Simulation summary

## Ge2Se3 [P2_1/c]
r²SCAN+rVV10 results
volume per atom: 26.0 Å³ per atom

## Ag4Al4Sc3 [Immm]
DFT (r2SCAN) results
shear modulus μ: 55 GPa
modulus of elasticity: 137 GPa

## CdAl4As4S [Cm]
DFT (r2SCAN) results
net magnetic moment μ: 0.00 μB per atom

## Ni4Ru3 [I4/mmm]
DFT (r2SCAN) results
bulk modulus: 248 GPa